## surface-bound SiH2Cl2 on silicon-terminated TaSi2(10-12)
optB88-vdW//rev-vdW-DF2 results
remark: the same calculation in rev-vdW-DF2 missed its lab check; some starts fell apart, so it may be short-lived
adsorption energy (negative values indicate binding): -0.73 eV
ΔEf (vs. HCl(g), SiH4(g), H2(g)): -2.38 eV

## B substituting for one Ni atom at a depth of 1.6 Å in Ni/Si-terminated NiSi(010), axes b < a < c, B relaxes off the site
rev-vdW-DF2 results
perpendicular height of boron measured from the outermost atoms of the clean surface: 0.25 Å
off-centre displacement of the boron atom: 1.93 Å
shortest B–Si distance: 1.92 Å
shortest B–Ni distance: 1.95 Å
q_Bader(B): -1.13 e
largest shift in a host atom's position: 0.52 Å

## thermal ALD of rhodium on Rh(111) from (1,5-cyclooctadiene)(cyclopentadienyl)rhodium and N2H4, doses: 10 Pa for 2 s then 100 Pa for 10 s, with 5 s purges, cod: 1,5-cyclooctadiene
a mean-field microkinetic model on rev-vdW-DF2 (worse than guessing on published processes) results
remark: this model missed its lab check; the model has no sink for the precursor's carbon, so any that stays limits growth; no growth of Rh, with solid C favoured; that may be false, as this functional puts deposition too far uphill; the cycles swing, perhaps falsely, and their mean is taken
net number of Rh atoms deposited per unit area per cycle at 300 °C: 0.042 atoms/nm²

## CH3C(CH3)OH adsorbed on the Ir(111) surface
rev-vdW-DF2 results
smallest bond length between C of the adsorbate and Ir of the surface: 2.13 Å
smallest bond length between O of the adsorbate and Ir of the surface: 2.22 Å
intramolecular C–C bond length of the adsorbed species: 1.52 Å
C–O bond distance in the adsorbate: 1.51 Å

## wurtzite Al0.67Sc0.33N with Ga on 8.33% of the cation sites, (0001) film at -2% biaxial strain, one quasi-random Al28Sc16Ga4N48 cell
r2SCAN+rVV10 results
remark: not checked against measurements
piezoelectrically stiffened longitudinal sound velocity along the c axis: 8.96 km s⁻¹

## gas-phase reaction Ga(hmds)3 → Ga(hmds)2 + hmds, hmds: bis(trimethylsilyl)amido
a collision-limit estimate on ωB97M-V//PBE0-D3(BJ) results
remark: not checked against measurements
log10 of an upper bound on the high-pressure rate constant in s⁻¹ at 200 °C: -20.0
log10 of an upper bound on the high-pressure rate constant in s⁻¹ at 300 °C: -12.3
log10 of an upper bound on the high-pressure rate constant in s⁻¹ at 400 °C: -6.9

## gaseous SiF2Cl⁻, singlet, anion of: chlorodifluorosilyl radical
ωB97X-D3(BJ) results
E_ZPE: 0.162 eV

## gaseous InF3(SMe2), name: (dimethyl sulfide)trifluoroindium
binary-encounter-Bethe (BEB) theory on Hartree-Fock orbitals with an ωB97M-V threshold results
remark: not checked against measurements
total EI cross section (100 eV): 14.1 Å²
total EI cross section (200 eV): 12.3 Å²
total EI cross section (500 eV): 7.84 Å²
total EI cross section (1000 eV): 4.93 Å²

## monoclinic HfO2 (space group P21/c), point defect Ru_i, net spin 0 μB at charge 0 and 1 μB at charge -1, in a metastable form at charge 0
DFT (r2SCAN) results
remark: a lower electronic state was found; one charge is never the lowest (negative U); such values missed their lab check
E(q = 0, Req of q = -1) − E(q = 0, Req of q = 0): 1.49 eV
Huang–Rhys factor in charge state 0, starting from the geometry of charge state -1: 42
ħΩ (charge 0, 0/-1 configuration coordinate): 31 meV
ħΩ (charge -1, 0/-1 configuration coordinate): 24 meV

## (0001) graphite surface, one impact of a neutral 14 eV Ar atom, incident at 60° from the normal, on a line that passes 1.80 Å from C at the top and 0.95 Å from C at the top, slab at 0 K, depths below the host's highest atom, negative above it
r2SCAN molecular dynamics results
remark: one trajectory, not a mean
increase in potential energy at t = 167.5 fs: 1.55 eV

## alpha-Al2O3, point defect Cr_Al, net spin 2 μB at charge +1 and 3 μB at charge 0
HISS results
remark: such barriers missed their lab check, and real ones can be far lower
classical hole capture barrier at charge 0 from the configuration coordinate diagram: 0.05 eV
Marcus-theory energy barrier to hole capture, initial charge 0: 0.04 eV

## the reactant complex of the gas-phase protolysis MoO2Br2 + (CH3)3CNH2 → MoO2((CH3)3CNH)Br + HBr, singlet
PW6B95-D3(BJ)//ωB97X-D3(BJ) results
remark: not checked against measurements
enthalpy relative to the separated reactants at 298 K: -78.1 kJ mol⁻¹

## gas-phase dissociative ionization e⁻ + MoO2Cl2(OMe2) → MoO2Cl(OMe2)⁺ + Cl + 2 e⁻
B2GP-PLYP-D3(BJ)//ωB97X-D3(BJ) results
remark: not checked against measurements
thermodynamic threshold (T = 0 K): 10.63 eV

## gaseous SnH3F, name: fluorotrihydridotin
binary-encounter-Bethe (BEB) theory on Hartree-Fock orbitals with an ωB97M-V threshold results
remark: not checked against measurements
electron energy at the peak of the ionisation cross section: 73 eV

## formation of SiH3* and dmap* from SiH3OCH(CH2N(CH3)2)(CH3)* on the Si-terminated (111) facet of NiSi2, dmap: 1-dimethylamino-2-propoxide
harmonic transition-state theory on rev-vdW-DF2 results
remark: this method missed its lab check on barriers; it probably has a faster way to split
log10 of the forward rate constant in s⁻¹ at 200 °C: 6.7
log10 of the forward rate constant in s⁻¹ at 300 °C: 7.5
log10 of the forward rate constant in s⁻¹ at 400 °C: 8.1
lg(k_rev/s⁻¹) at 300 °C, site-normalised, unit coverages: -1.1
log10 of the probability of reaction per surface impingement from the gas at 300 °C: -3.4

## cleavage of adsorbed SiH2F into adsorbed SiHF and one H adatom on the Si-terminated (021) face of TiSi2 in the C49 structure (lattice constants ordered a < c < b)
rev-vdW-DF2 results
remark: this method missed its lab check; the surface itself rearranges
forward activation barrier from the adsorbed reactant: 0.42 eV

## α-cristobalite SiO2(101) surface with 4.9 single silanol groups per nm², O atom (in C4H10AlO; bonded to C and Al; accepting an H bond from O) of the adsorbed product of the step O-H* + AlMe2(OiPr) → O-AlMe(OiPr)* + CH4, coverage 0.61 per nm²
r2SCAN ΔSCF on r2SCAN+rVV10 geometries results
remark: its lab check passed, but had no case like this; the product may have lower forms
BE(O 1s) relative to E_vac of the surface prior to adsorption (single-line experimental calibration): 536.74 eV
ΔBE(O 1s) vs. the substrate peak: -1.24 eV
initial-state contribution to the substrate-referenced oxygen 1s binding-energy shift: -1.03 eV
screening component of the substrate-referenced oxygen 1s binding-energy shift: -0.21 eV

## layered hexagonal phase of AlN with a lutetium cation fraction of 33.3%, constrained to stay flat, clamped to the wurtzite phase's (0001) plane at -3% biaxial strain, one quasi-random Al32Lu16N48 cell
HSE06 on r2SCAN+rVV10 geometries results
remark: this method missed its lab check
computed band gap (counting any defect levels): 3.3 eV

## the gas-phase dissociation NiH(dmap)⁺ → NiH + dmap⁺ (rearranged), dmap: 1-dimethylamino-2-propoxo
ωB97M-V//ωB97X-D3(BJ) results
remark: not checked against measurements
fragmentation energy at 0 K: 0.37 eV

## wurtzite ZnO (space group P63mc), Mg_Zn-v_Zn complex, charge +1, spin 3/2, about Cs symmetry, nucleus: Zn with 4 O at 1.94 to 2.00 Å, 2.0 Å from the atom with the most spin, mean of 2 alike, the higher in isotropic coupling's size of 2 such
PBEsol on HSE06 geometries results
remark: the isotropic part lacks core polarization
a_iso(⁶⁷Zn): -5.60 MHz
⁶⁷Zn anisotropic hyperfine constant b (A∥ = a + 2b): -0.58 MHz

## gas-phase reaction [InMe2Cl]2 → 2 InMe2Cl
PBE0-D3(BJ) results
dissociation enthalpy (T = 298 K): 130.9 kJ mol⁻¹
reaction entropy at 298 K and 1 bar: 165 J/(mol K)

## gaseous Ni(NMe2)⁻, triplet, anion of: (dimethylamido)nickel
ωB97M-V//ωB97X-D3(BJ) results
remark: the singlet is spin-contaminated, so the true gap is probably about twice this; a ground state's spin is unsure
ΔE_elec(singlet − triplet): 0.18 eV

## reaction TiCp(NH)Cl* → TiCp(NH)* + Cl* on N/Ti-terminated TiN(100)
harmonic transition-state theory on rev-vdW-DF2 results
remark: this method missed its lab check on barriers
log10 of the forward rate constant in s⁻¹ at 200 °C: 1.7
log10 of the forward rate constant in s⁻¹ at 300 °C: 3.7
log10 of the forward rate constant in s⁻¹ at 400 °C: 5.1
lg(k_rev/s⁻¹) at 300 °C, site-normalised, unit coverages: 10.3

## gas-phase ion-pair formation e⁻ + AlH(NEtMe) → AlH⁻ + NEtMe⁺ (rearranged) + e⁻
r2SCAN-D4//ωB97X-D3(BJ) results
remark: not checked against measurements
thermodynamic threshold (T = 0 K): 7.54 eV